Crystal, System, Method, Remark, Formation enthalpy [eV]
double perovskite Ba2LuSbO6, "neutral He_{i}, 40-atom supercell, elemental reference states", LAK, doubtful: it includes the strain energy of another functional's geometry, 1.7